Calculated properties

tetragonal LuFeNS (P4/mmm) by DFT (r2SCAN) (remark: not the ground state) → ρ_calc 7.800 g/cc, mean nearest-neighbour distance 2.370 Å, a 3.352 Å, lattice parameter c 5.245 Å, S-site bond length averaged over the 6 nearest neighbours 2.454 Å